Computed values

Q: What does PBE0@PBE give for Ba1 Cs1 I3 (space group Pnma)?
A: The computed direct gap Eg,dir is 5.505 eV.

Q: What does DFT-PBE give for Mg1 S2 Zn1 (space group P4̄m2)?
A: The highest zone-center phonon frequency of the computed cell is 341.4 cm-1 and the energy of mixing ΔE_mix (reference states: ZnS and MgS, both in space group F4̄3m) is 11.45 meV per atom.